Calculated properties

trigonal YAl<sub>7</sub>N<sub>8</sub> (P3m1) was studied in r²SCAN, where its d<sub>h</sub> equals 1.0 pC/N, its minimum principal piezoelectric strain coefficient for a field along the polar axis equals -2.7 pC/N, its largest shear component of the piezoelectric tensor d<sub>ij</sub> equals 8.6 pC/N, its max. thickness-shear k² equals 8.4 % and its clamped-film sensing figure of merit equals 11.6 GV/m.
Within DD-r2SCANH, monoclinic Li<sub>4</sub>VO<sub>4</sub>F (Cc) is found to have a calculated electronic band gap of 7.96 eV.